Relaxed structures from a DFT study of CH4 adsorbed on Si/Ti-terminated Ti5Si3(0001)

They can include metastable forms and reference structures, such as a clean host or a free molecule. Learned potentials proposed many of the starting structures, and made any amorphous part.

A slab (CH4Si36Ti54, net moment 1.9 μB), relaxed in rev-vdW-DF2 with the first 48 atoms held:
95
Lattice="12.894 0 0 -6.447 11.1665 0 0 0 25" pbc="T T F"
Si 6.447 0.807 6
Si 2.525 1.458 6
Si 10.369 1.458 6
Ti 0 1.858 6
Ti 4.838 2.793 6
Ti 8.056 2.793 6
Si 0 4.529 6
Si 3.922 5.18 6
Si 8.972 5.18 6
Ti 6.447 5.58 6
Ti -1.609 6.515 6
Ti 1.609 6.515 6
Si 6.447 8.251 6
Si -2.525 8.902 6
Si 2.525 8.902 6
Ti 0 9.303 6
Ti -4.838 10.237 6
Ti 4.838 10.237 6
Ti 4.298 0 7.276
Ti 8.596 0 7.276
Ti -2.149 3.722 7.276
Ti 2.149 3.722 7.276
Ti -4.298 7.444 7.276
Ti 4.298 7.444 7.276
Ti 1.609 0.929 8.552
Ti 11.285 0.929 8.552
Ti 6.447 1.864 8.552
Si 3.922 2.264 8.552
Si 8.972 2.264 8.552
Si 0 2.915 8.552
Ti 4.838 4.651 8.552
Ti 8.056 4.651 8.552
Ti 0 5.586 8.552
Si -2.525 5.987 8.552
Si 2.525 5.987 8.552
Si 6.447 6.637 8.552
Ti -1.609 8.373 8.552
Ti 1.609 8.373 8.552
Ti 6.447 9.308 8.552
Si -3.922 9.709 8.552
Si 3.922 9.709 8.552
Si 0 10.36 8.552
Ti 4.298 0 9.829
Ti 8.596 0 9.829
Ti -2.149 3.722 9.829
Ti 2.149 3.722 9.829
Ti -4.298 7.444 9.829
Ti 4.298 7.444 9.829
Si 6.447 0.772 11.136
Si 2.56 1.477 11.1
Si 10.333 1.478 11.1
Ti 0 1.825 11.082
Ti 4.869 2.813 11.073
Ti 8.023 2.813 11.073
Si 0 4.495 11.088
Si 3.891 5.198 11.089
Si 9.002 5.197 11.089
Ti 6.447 5.555 11.071
Ti -1.582 6.529 11.082
Ti 1.581 6.529 11.08
Si 6.447 8.219 11.093
Si -2.555 8.916 11.088
Si 2.553 8.915 11.087
Ti -0.001 9.263 11.076
Ti -4.864 10.254 11.083
Ti 4.863 10.254 11.084
Ti -2.14 3.73 12.536
Ti 2.141 3.727 12.536
Ti -4.295 7.441 12.538
Ti 4.295 7.445 12.538
Ti -2.151 11.148 12.538
Ti 2.151 11.145 12.535
Ti 4.846 4.643 13.45
Ti 1.62 0.93 13.47
Ti 11.274 0.931 13.47
Ti 8.047 4.641 13.452
Ti 0 5.567 13.467
Ti -1.637 8.371 13.468
Ti 1.635 8.373 13.467
Ti 6.447 9.287 13.47
Ti 6.451 1.803 13.595
Si 3.944 2.275 13.629
Si 8.954 2.276 13.627
Si 0 2.871 13.679
Si -2.495 5.999 13.677
Si 2.496 5.999 13.673
Si 6.447 6.599 13.662
Si -3.961 9.722 13.682
Si 3.962 9.724 13.686
Si -0.002 10.29 13.653
H 7.3 1.042 15.816
H 5.845 2.191 15.805
C 6.544 1.577 16.415
H 5.941 0.844 16.962
H 7.066 2.257 17.097

A slab (CH4Si36Ti54, net moment 1.8 μB), relaxed in rev-vdW-DF2 with the first 48 atoms held:
95
Lattice="12.894 0 0 -6.447 11.1665 0 0 0 25" pbc="T T F"
Si 6.447 0.807 6
Si 2.525 1.458 6
Si 10.369 1.458 6
Ti 0 1.858 6
Ti 4.838 2.793 6
Ti 8.056 2.793 6
Si 0 4.529 6
Si 3.922 5.18 6
Si 8.972 5.18 6
Ti 6.447 5.58 6
Ti -1.609 6.515 6
Ti 1.609 6.515 6
Si 6.447 8.251 6
Si -2.525 8.902 6
Si 2.525 8.902 6
Ti 0 9.303 6
Ti -4.838 10.237 6
Ti 4.838 10.237 6
Ti 4.298 0 7.276
Ti 8.596 0 7.276
Ti -2.149 3.722 7.276
Ti 2.149 3.722 7.276
Ti -4.298 7.444 7.276
Ti 4.298 7.444 7.276
Ti 1.609 0.929 8.552
Ti 11.285 0.929 8.552
Ti 6.447 1.864 8.552
Si 3.922 2.264 8.552
Si 8.972 2.264 8.552
Si 0 2.915 8.552
Ti 4.838 4.651 8.552
Ti 8.056 4.651 8.552
Ti 0 5.586 8.552
Si -2.525 5.987 8.552
Si 2.525 5.987 8.552
Si 6.447 6.637 8.552
Ti -1.609 8.373 8.552
Ti 1.609 8.373 8.552
Ti 6.447 9.308 8.552
Si -3.922 9.709 8.552
Si 3.922 9.709 8.552
Si 0 10.36 8.552
Ti 4.298 0 9.829
Ti 8.596 0 9.829
Ti -2.149 3.722 9.829
Ti 2.149 3.722 9.829
Ti -4.298 7.444 9.829
Ti 4.298 7.444 9.829
Si 6.447 0.774 11.093
Si 2.553 1.47 11.087
Si 10.339 1.471 11.088
Ti -0.001 1.819 11.075
Ti 4.863 2.81 11.085
Ti 8.03 2.81 11.083
Si 0 4.494 11.136
Si 3.886 5.2 11.1
Si 9.007 5.199 11.1
Ti 6.447 5.547 11.083
Ti -1.577 6.535 11.073
Ti 1.576 6.535 11.073
Si 6.447 8.217 11.088
Si -2.556 8.92 11.088
Si 2.555 8.919 11.089
Ti 0 9.277 11.07
Ti -4.866 10.251 11.079
Ti 4.865 10.251 11.081
Ti 4.295 0.001 12.538
Ti 2.151 3.701 12.535
Ti 10.742 3.703 12.538
Ti 8.588 7.449 12.536
Ti 4.307 7.452 12.536
Ti 2.152 11.164 12.538
Ti -1.602 8.365 13.449
Ti 1.634 0.928 13.467
Ti 11.258 0.927 13.468
Ti 6.447 1.842 13.47
Ti 4.825 4.654 13.47
Ti 8.068 4.653 13.47
Ti 1.6 8.363 13.451
Ti 6.447 9.29 13.467
Ti 0.004 5.526 13.595
Si -2.504 5.997 13.628
Si 2.507 5.998 13.627
Si 3.962 2.28 13.687
Si 8.932 2.278 13.683
Si -0.002 2.847 13.653
Si 6.447 6.593 13.68
Si -3.951 9.722 13.673
Si 3.951 9.721 13.676
Si -0.001 10.321 13.662
H 0.833 4.76 15.812
H -0.593 5.945 15.803
C 0.094 5.318 16.412
H -0.523 4.603 16.967
H 0.638 5.988 17.087

A slab (CH4Si36Ti54, net moment 1.9 μB), relaxed in rev-vdW-DF2 with the first 48 atoms held:
95
Lattice="12.894 0 0 -6.447 11.1665 0 0 0 25" pbc="T T F"
Si 6.447 0.807 6
Si 2.525 1.458 6
Si 10.369 1.458 6
Ti 0 1.858 6
Ti 4.838 2.793 6
Ti 8.056 2.793 6
Si 0 4.529 6
Si 3.922 5.18 6
Si 8.972 5.18 6
Ti 6.447 5.58 6
Ti -1.609 6.515 6
Ti 1.609 6.515 6
Si 6.447 8.251 6
Si -2.525 8.902 6
Si 2.525 8.902 6
Ti 0 9.303 6
Ti -4.838 10.237 6
Ti 4.838 10.237 6
Ti 4.298 0 7.276
Ti 8.596 0 7.276
Ti -2.149 3.722 7.276
Ti 2.149 3.722 7.276
Ti -4.298 7.444 7.276
Ti 4.298 7.444 7.276
Ti 1.609 0.929 8.552
Ti 11.285 0.929 8.552
Ti 6.447 1.864 8.552
Si 3.922 2.264 8.552
Si 8.972 2.264 8.552
Si 0 2.915 8.552
Ti 4.838 4.651 8.552
Ti 8.056 4.651 8.552
Ti 0 5.586 8.552
Si -2.525 5.987 8.552
Si 2.525 5.987 8.552
Si 6.447 6.637 8.552
Ti -1.609 8.373 8.552
Ti 1.609 8.373 8.552
Ti 6.447 9.308 8.552
Si -3.922 9.709 8.552
Si 3.922 9.709 8.552
Si 0 10.36 8.552
Ti 4.298 0 9.829
Ti 8.596 0 9.829
Ti -2.149 3.722 9.829
Ti 2.149 3.722 9.829
Ti -4.298 7.444 9.829
Ti 4.298 7.444 9.829
Si 6.447 0.772 11.088
Si 2.559 1.478 11.098
Si 10.339 1.475 11.094
Ti 0 1.827 11.085
Ti 4.869 2.811 11.074
Ti 8.032 2.807 11.069
Si -0.003 4.497 11.088
Si 3.89 5.199 11.139
Si 9.001 5.197 11.088
Ti 6.447 5.544 11.074
Ti -1.584 6.533 11.082
Ti 1.573 6.536 11.072
Si 6.447 8.212 11.098
Si -2.556 8.92 11.089
Si 2.551 8.921 11.088
Ti -0.002 9.272 11.082
Ti -4.867 10.254 11.08
Ti 4.865 10.252 11.085
Ti -2.148 3.728 12.538
Ti 2.129 3.724 12.537
Ti -4.291 7.446 12.537
Ti 4.286 7.46 12.537
Ti -2.147 11.16 12.537
Ti 2.145 11.163 12.538
Ti 6.442 1.874 13.449
Ti 8.044 4.65 13.449
Ti 1.615 0.935 13.469
Ti 11.264 0.941 13.472
Ti -0.013 5.564 13.467
Ti -1.626 8.383 13.467
Ti 1.622 8.396 13.467
Ti 6.444 9.3 13.469
Si 3.939 2.276 13.637
Ti 4.799 4.673 13.594
Si 2.469 6.019 13.638
Si 6.445 6.617 13.637
Si 8.938 2.284 13.659
Si -0.008 2.873 13.686
Si -2.498 6.006 13.677
Si -3.958 9.73 13.675
Si 3.954 9.737 13.686
Si -0.004 10.326 13.677
H 5.586 4.212 15.827
H 3.99 5.147 15.761
C 4.769 4.689 16.403
H 4.287 3.92 17.015
H 5.203 5.485 17.018

A slab (CH4Si36Ti54, net moment 1.8 μB), relaxed in rev-vdW-DF2 with the first 48 atoms held:
95
Lattice="12.894 0 0 -6.447 11.1665 0 0 0 25" pbc="T T F"
Si 6.447 0.807 6
Si 2.525 1.458 6
Si 10.369 1.458 6
Ti 0 1.858 6
Ti 4.838 2.793 6
Ti 8.056 2.793 6
Si 0 4.529 6
Si 3.922 5.18 6
Si 8.972 5.18 6
Ti 6.447 5.58 6
Ti -1.609 6.515 6
Ti 1.609 6.515 6
Si 6.447 8.251 6
Si -2.525 8.902 6
Si 2.525 8.902 6
Ti 0 9.303 6
Ti -4.838 10.237 6
Ti 4.838 10.237 6
Ti 4.298 0 7.276
Ti 8.596 0 7.276
Ti -2.149 3.722 7.276
Ti 2.149 3.722 7.276
Ti -4.298 7.444 7.276
Ti 4.298 7.444 7.276
Ti 1.609 0.929 8.552
Ti 11.285 0.929 8.552
Ti 6.447 1.864 8.552
Si 3.922 2.264 8.552
Si 8.972 2.264 8.552
Si 0 2.915 8.552
Ti 4.838 4.651 8.552
Ti 8.056 4.651 8.552
Ti 0 5.586 8.552
Si -2.525 5.987 8.552
Si 2.525 5.987 8.552
Si 6.447 6.637 8.552
Ti -1.609 8.373 8.552
Ti 1.609 8.373 8.552
Ti 6.447 9.308 8.552
Si -3.922 9.709 8.552
Si 3.922 9.709 8.552
Si 0 10.36 8.552
Ti 4.298 0 9.829
Ti 8.596 0 9.829
Ti -2.149 3.722 9.829
Ti 2.149 3.722 9.829
Ti -4.298 7.444 9.829
Ti 4.298 7.444 9.829
Si 6.447 0.774 11.093
Si 2.553 1.47 11.087
Si 10.339 1.471 11.088
Ti 0 1.819 11.075
Ti 4.863 2.81 11.085
Ti 8.03 2.81 11.083
Si 0 4.494 11.136
Si 3.886 5.2 11.1
Si 9.007 5.199 11.1
Ti 6.447 5.547 11.083
Ti -1.577 6.535 11.073
Ti 1.576 6.535 11.072
Si 6.447 8.217 11.088
Si -2.556 8.92 11.089
Si 2.555 8.919 11.089
Ti 0 9.277 11.07
Ti -4.866 10.251 11.079
Ti 4.865 10.251 11.081
Ti 4.295 0.001 12.538
Ti 2.152 3.7 12.535
Ti 10.742 3.703 12.538
Ti 8.588 7.449 12.536
Ti 4.307 7.452 12.536
Ti 2.152 11.164 12.538
Ti -1.601 8.364 13.449
Ti 1.634 0.928 13.467
Ti 11.258 0.927 13.468
Ti 6.447 1.842 13.47
Ti 4.826 4.654 13.47
Ti 8.068 4.653 13.47
Ti 1.599 8.363 13.451
Ti 6.447 9.29 13.467
Ti 0.004 5.526 13.595
Si -2.504 5.997 13.629
Si 2.507 5.998 13.627
Si 3.962 2.28 13.687
Si 8.932 2.278 13.683
Si -0.002 2.846 13.653
Si 6.447 6.593 13.68
Si -3.951 9.721 13.673
Si 3.951 9.721 13.676
Si 0 10.321 13.662
H 0.842 4.762 15.812
H -0.597 5.931 15.807
C 0.095 5.308 16.414
H -0.515 4.582 16.963
H 0.629 5.98 17.094

A slab (CH4Si36Ti54, net moment 1.8 μB), relaxed in rev-vdW-DF2 with the first 48 atoms held:
95
Lattice="12.894 0 0 -6.447 11.1665 0 0 0 25" pbc="T T F"
Si 6.447 0.807 6
Si 2.525 1.458 6
Si 10.369 1.458 6
Ti 0 1.858 6
Ti 4.838 2.793 6
Ti 8.056 2.793 6
Si 0 4.529 6
Si 3.922 5.18 6
Si 8.972 5.18 6
Ti 6.447 5.58 6
Ti -1.609 6.515 6
Ti 1.609 6.515 6
Si 6.447 8.251 6
Si -2.525 8.902 6
Si 2.525 8.902 6
Ti 0 9.303 6
Ti -4.838 10.237 6
Ti 4.838 10.237 6
Ti 4.298 0 7.276
Ti 8.596 0 7.276
Ti -2.149 3.722 7.276
Ti 2.149 3.722 7.276
Ti -4.298 7.444 7.276
Ti 4.298 7.444 7.276
Ti 1.609 0.929 8.552
Ti 11.285 0.929 8.552
Ti 6.447 1.864 8.552
Si 3.922 2.264 8.552
Si 8.972 2.264 8.552
Si 0 2.915 8.552
Ti 4.838 4.651 8.552
Ti 8.056 4.651 8.552
Ti 0 5.586 8.552
Si -2.525 5.987 8.552
Si 2.525 5.987 8.552
Si 6.447 6.637 8.552
Ti -1.609 8.373 8.552
Ti 1.609 8.373 8.552
Ti 6.447 9.308 8.552
Si -3.922 9.709 8.552
Si 3.922 9.709 8.552
Si 0 10.36 8.552
Ti 4.298 0 9.829
Ti 8.596 0 9.829
Ti -2.149 3.722 9.829
Ti 2.149 3.722 9.829
Ti -4.298 7.444 9.829
Ti 4.298 7.444 9.829
Si 6.447 0.766 11.099
Si 2.554 1.475 11.088
Si 10.343 1.477 11.088
Ti 0.002 1.827 11.081
Ti 4.867 2.81 11.083
Ti 8.029 2.807 11.084
Si 0 4.494 11.088
Si 3.887 5.201 11.1
Si 9 5.196 11.093
Ti 6.446 5.55 11.084
Ti -1.587 6.528 11.07
Ti 1.575 6.533 11.072
Si 6.45 8.219 11.088
Si -2.555 8.92 11.089
Si 2.556 8.919 11.136
Ti -0.001 9.264 11.074
Ti -4.864 10.255 11.08
Ti 4.872 10.257 11.075
Ti 4.29 0.005 12.536
Ti 8.611 0.012 12.535
Ti -2.146 3.72 12.538
Ti 2.147 3.711 12.536
Ti -4.299 7.447 12.538
Ti 4.318 7.452 12.538
Ti 0.004 5.598 13.449
Ti 1.626 0.938 13.467
Ti 11.273 0.951 13.467
Ti 6.451 1.852 13.47
Ti 4.831 4.66 13.471
Ti 8.076 4.661 13.47
Ti -1.596 8.37 13.451
Ti 6.463 9.287 13.467
Si 2.506 5.999 13.626
Ti 1.661 8.406 13.595
Si -0.001 10.337 13.631
Si 3.961 2.287 13.68
Si 8.94 2.291 13.684
Si 0.004 2.883 13.676
Si -2.491 6.006 13.662
Si 6.455 6.595 13.686
Si -3.946 9.727 13.673
Si 3.983 9.742 13.652
H 1.604 7.683 15.805
H 1.92 9.511 15.813
C 1.81 8.591 16.413
H 2.743 8.413 16.96
H 0.964 8.728 17.096
